NiCu$_{2}$W in Pmmm, orthorhombic / DFT-PBEsol / bulk modulus B 222 GPa